AlMg5Pt6 [Immm, #71] by DFT-PBEsol (remark: without LO-TO splitting) -> highest optical phonon frequency at Γ 349 cm⁻¹
HfZr4CN4 [R3m], +0.5% uniaxial strain along [1-100] by DFT (r2SCAN) -> calculated band gap 0.0 eV